Calculated properties

According to r2SCAN+rVV10, a Si-on-Sb substitution in Zr6VSb2 (P31m) (substituted fraction x = 1/6) has a density of states within about 0.4 eV of the Fermi level of 0.807 states/eV per atom.

At the evGW0@PBEsol level, Ba4Ca5Se3Te6 (C2) shows a calculated band gap of 2.7 eV.

According to DFT-LDA, Pb substituting for Pt in Pt2B (P63/mmc) (1 in 16) has a density of states within about 0.4 eV of the Fermi level of 0.418 states/eV per atom.

According to GGA-PBEsol, the neutral N self-interstitial in Zr4BN2 (P21/m) (28-site supercell) (remark: doubtful: it relaxed to a cell whose proportions differ from the given one's by over 8%) has a density of states within about 0.4 eV of the Fermi level of 0.398 states/eV per atom.